{"compound": "gaseous ReMe3", "system": "name: trimethylrhenium", "method": "ωB97M-V//ωB97X-D3(BJ)", "Re 5d character of the vertically ionized orbital [%]": 75, "Re 6s character of the vertically ionized orbital [%]": 20, "root-mean-square orbital radius r_rms of the electron removed by vertical ionization [angstrom]": 1.4}
{"compound": "amorphous Ta2O5 with 4.7 OH per 100 Å² of surface", "system": "reaction OH* + aniline → NHPh* + H2O, 1.27 nm² periodic slab, gas held at 10 Pa", "method": "transition-state theory on ωB97M-V//r2SCAN+rVV10", "remark": "r2SCAN+rVV10 missed its lab check on sticking probabilities; one patch of a glass that a learned potential made; the slab has a lower form", "Arrhenius activation energy of the reaction from the adsorbed state at 250 °C [eV]": 1.39, "log10 of the rate constant from the adsorbed state in s⁻¹ at 250 °C": -0.8, "log k_b (base 10, backward reaction, s⁻¹) at 250 °C": 9.7, "log10 of the fraction of impinging molecules that react at 250 °C": -4.8}
{"compound": "Ti solute at the fcc Ir Σ3 (111)[1-10] STGB (coherent twin)", "system": "replacing Ir, 5.21 solute atoms per nm²", "method": "r2SCAN", "shortest Ti-Ir contact [angstrom]": 2.68, "Bader charge of the Ti solute [e]": 1.61, "dilation normal to the GB plane relative to the clean GB [angstrom]": 0.00}
{"compound": "gas-phase dissociative electron attachment e⁻ + AlMe2(NSi2H6) → AlMe2 + NSi2H6⁻", "method": "PBE0-D3(BJ)//ωB97X-D3(BJ)", "remark": "not checked against measurements", "thermochemical onset at 0 K [eV]": 1.89}
{"compound": "B19 IrW", "space_group": "Pmma", "method": "r2SCAN + spin-orbit coupling", "remark": "not checked against measurements", "ballistic-limit conductance per cross-sectional area, current crossing the (111) plane [×10¹⁵ S/m²]": 0.939, "average Sharvin conductance per unit area over all plane orientations [×10¹⁵ S/m²]": 0.886}
{"compound": "gas-phase dissociative electron attachment e⁻ + V(NMe2) → V⁻ + NMe2", "method": "B2GP-PLYP-D3(BJ)//ωB97X-D3(BJ)", "remark": "not checked against measurements", "thermochemical onset at 0 K [eV]": 2.48}
{"compound": "clean (0001) facet of Ru", "system": "reaction [C5H7N2]* + Ru(tmm)(CO)3 → [C5H7N2]Ru(tmm)(CO)2* + CO (Ru(tmm)(CO)3 = tricarbonyl(trimethylenemethane)ruthenium) at a full inhibitor layer of 1,3-dimethylimidazol-2-ylidene (bound by IMe → C5H7N2* + ½ H2; 3.8 per nm²), less one molecule per cell,, 1.57 nm² periodic slab, gas held at 10 Pa", "method": "transition-state theory on optB88-vdW//r2SCAN+rVV10", "remark": "not checked against measurements; from a constrained structure, not a true saddle; the top may be a constrained point on the way into the layer; with estimated vibrations", "log10 of the rate constant from the adsorbed state in s⁻¹ at 250 °C": -6.5}
{"compound": "the gas-phase reaction Si2Cl6 + NH3 → SiCl3(NH2) + SiHCl3", "method": "transition-state theory on r2SCAN-D4//PBE0-D3(BJ)", "remark": "not checked against measurements; the barrier from the reactants' complex may be much higher", "log10 of the effective first-order rate constant in s⁻¹ for 100 Pa of coreactant at 200 °C": -10.8, "log10 of the effective first-order rate constant in s⁻¹ for 100 Pa of coreactant at 300 °C": -8.4, "log10 of the effective first-order rate constant in s⁻¹ for 100 Pa of coreactant at 400 °C": -6.6}
{"compound": "gaseous ReI2", "system": "name: rhenium diiodide", "method": "ωB97M-V without VV10//ωB97X-D3(BJ)", "dipole moment μ [D]": 0.00}
{"compound": "uncovered (110) face of molybdenum", "system": "B atom (in B2H5; bonded to 3 H and B, and to 3 Mo of the surface) of reacted B2H6 (split into B2H5 (on Mo) and H (on Mo)), surface concentration Γ = 0.89 nm⁻²", "method": "r2SCAN on r2SCAN+rVV10 geometries", "remark": "other products may be lower", "Bader charge on B in the ground state [e]": 0.92, "atoms-in-molecules (AIM) charge on B with the core vacancy present and its charge counted [e]": -0.66, "gain in QTAIM electron population of the adsorbate due to the core hole (exaggerates the charge transfer)": 0.88}
{"compound": "gaseous PH2(SiMe3)", "system": "name: (trimethylsilyl)phosphine", "method": "binary-encounter-Bethe (BEB) theory on Hartree-Fock orbitals with an ωB97M-V threshold", "remark": "not checked against measurements", "total electron ionization cross section at 10 eV [Å²]": 0.211, "total electron ionization cross section at 12 eV [Å²]": 0.774, "total electron ionization cross section at 15 eV [Å²]": 2.40, "total electron ionization cross section at 20 eV [Å²]": 6.39, "total electron ionization cross section at 30 eV [Å²]": 11.8, "total electron ionization cross section at 50 eV [Å²]": 15.8}
{"compound": "BPSG dielectric containing three boron and two phosphorus atoms per 14 silicon atoms (represented by Si28B6P4O75)", "system": "reaction B-O + HCl → B-Cl + H-O of one molecule with one B-O bond, one typical site, d(B–O) = 1.35 Å, ∠B–O–Si = 142°, attacked B coordination 3 O, leaving O coordination 1 B + 1 Si", "method": "r2SCAN+rVV10", "remark": "barely checked against measurements; the glass is a bond-switching model; probably about 0.2 eV too low, to judge by coupled cluster on molecules; the highest of 2 saddles", "energy of the activated complex relative to the free gas and the bare glass [eV]": 1.38, "activation barrier ΔE‡ referenced to the molecule's most stable precursor state at the bond [eV]": 1.57}
{"compound": "the aqueous conversion of [MoO2(C4H5O6)(OH)(H2O)] (distorted octahedral, singlet, ligand bound by 1 alcohol OH and 1 carboxyl O, protonated at alcohol O, carboxyl O and coordinated alcohol O) to [MoO2(C4H5O6)(OH)(H2O)] (octahedral, singlet, ligand bound by 1 alcohol O and 1 carboxyl O, protonated at alcohol O and carboxyl O ×2)", "system": "ligand, in any protonation state: L-tartrate", "method": "LC-ωPBE-D3(BJ)/SMD//B3LYP-D4 with no outer waters", "remark": "not checked against measurements", "standard Gibbs energy change at 25 °C [kJ mol⁻¹]": 15.7}
{"compound": "gaseous Ir(CO)4", "system": "name: tetracarbonyliridium", "method": "PBE0-D3(BJ)//ωB97X-D3(BJ)", "remark": "not checked against measurements", "vertical ionization energy [eV]": 7.41, "first adiabatic ionization energy [eV]": 6.99, "electron affinity (vertical) [eV]": 2.02, "adiabatic EA [eV]": 2.91, "first VDE of the corresponding monoanion [eV]": 3.76}
{"compound": "SiCl4 on bare hex-La2O3(0001)", "system": "coverage 0.83 × 10¹⁴ cm⁻², molecular state", "method": "RPA@PBEsol//r2SCAN+rVV10", "remark": "not checked against measurements; at best metastable, as a reacted form is lower in r2SCAN+rVV10", "E_ad (negative values indicate attraction to the surface) [eV]": -1.51}
{"compound": "F–Ar pair (neutral atoms, isolated)", "system": "lowest-lying state found, central collision (b = 0), energy in the centre-of-mass frame", "method": "scalar-relativistic MP2", "remark": "not checked against measurements", "r_min(E = 1000 eV) [angstrom]": 0.3593, "r_min(E = 3000 eV) [angstrom]": 0.2202}
{"compound": "free-standing brookite TiO2 nanosheet with (001) faces and 6 cation layers", "system": "Miller indices referred to a 9.2 × 5.4 × 5.1 Å cell, 5 H2O adsorbed per 50 Å² surface cell on each side", "method": "one-shot HSE06 on r2SCAN+rVV10 orbitals and geometries", "remark": "not checked against measurements; some molecules are loosely bound and turn easily; sensitive to the arrangement of H; one-shot gaps come out too wide in this compound; the k-mesh can miss a band edge", "electron affinity referenced to the higher of the slab's two vacuum levels [eV]": 3.15, "electron affinity (EA) on the lower-vacuum-level side [eV]": 2.41, "calculated band gap (counting any surface states) [eV]": 4.33}
{"compound": "aqueous cleavage of the Si-O bond of Si(OH)2F-OSi(OH)3 (a cluster model of SiO2) by water (helped by acetic acid)", "system": "3 extra explicit H2O, [etchant] = 1 M, associative pathway", "method": "LC-ωPBE-D3(BJ)/SMD//B3LYP-D4", "remark": "this method missed its lab check; the change with temperature is unreliable", "log10 k (Eyring, per bond, k in s⁻¹, 80 °C, 1 M etchant)": 3.4}
{"compound": "polar Pca2₁ HfO2 containing Gd on 6.25% of cation sites together with compensating O-site vacancies on 1.56% of O sites", "system": "cell relaxed to zero stress, single Hf30Gd2O63 SQS, lowest-energy polarization inversion path found with no imposed uniformity, 32 f.u.", "method": "LDA", "remark": "not checked against measurements", "energy barrier to polarisation reversal, ΔE_b [meV per formula unit]": 48.1}
{"compound": "one N atom replacing one O atom in amorphous In-Ga-Zn oxide (In:Ga:Zn atomic ratio 10:1:1)", "system": "O site originally coordinated by four In atoms at 2.09, 2.15, 2.26 and 2.42 Å", "method": "HISS", "remark": "a learned potential made the glass; not checked against measurements, and a related check on crystals missed; a single hole may be bound too weakly; one site in one model; includes a lasting rearrangement of the glass", "effective two-electron correlation energy (U_eff) [eV]": -0.35}
{"compound": "La-doped layered hexagonal Al0.75Sc0.25N (16.7% of cation sites, layers held flat)", "system": "lattice-matched in plane to wurtzite (0001), biaxially strained by +2%, one SQS supercell (Al28Sc12La8N48)", "method": "LDA", "remark": "not checked against measurements", "energy above the wurtzite film [meV per formula unit]": 183.9}
{"compound": "gaseous PH2I⁺", "system": "doublet, cation of: iodophosphine", "method": "ωB97X-D3(BJ)", "P Hirshfeld charge [e]": 0.39, "Hirshfeld charge on each H atom [e]": 0.09, "I Hirshfeld charge [e]": 0.42, "Hirshfeld spin population on the P atom": 0.57, "Hirshfeld N_α − N_β for each H atom": 0.04, "Hirshfeld spin population on the I atom": 0.35}
{"compound": "fluorinated (-111) surface of monoclinic HfO2 with 18.3 F atoms per nm²", "system": "reaction Hf(py)* + pyridine(g) → Hf(py)2* (py = pyridine) at a top Hf atom (originally bonded to already come out onto the surface, 6.3 Å from its site, and has 6 F), surface: rebuilt, cell area: 1.31 nm²", "method": "RPBE//r2SCAN+rVV10", "remark": "not checked against measurements; crowded by its periodic images; the surface has many rebuilt forms, and lower ones may exist; the surface is metastable, as it has a lower form", "ΔE of ligand uptake [eV]": -0.89}
{"compound": "wurtzite AlN", "system": "Na-on-Al substitution (NaAl), q = -2, defect density 1×10²⁰ cm⁻³, without phonon-carrier scattering", "method": "r2SCAN + T-matrix and Boltzmann transport", "remark": "this method missed its lab check on dopants that give free carriers; the defect's scattering is probably a little low", "⟨τ_ph-def⁻¹⟩ at 2 THz (IFC perturbation only) [ns⁻¹]": 0.51, "⟨τ_ph-def⁻¹⟩ at 3 THz (IFC perturbation only) [ns⁻¹]": 3.0, "⟨τ_ph-def⁻¹⟩ at 4 THz (IFC perturbation only) [ns⁻¹]": 15, "⟨τ_ph-def⁻¹⟩ at 6 THz (IFC perturbation only) [ns⁻¹]": 190, "⟨τ_ph-def⁻¹⟩ at 8 THz (IFC perturbation only) [ns⁻¹]": 120, "⟨τ_ph-def⁻¹⟩ at 12 THz (IFC perturbation only) [ns⁻¹]": 110}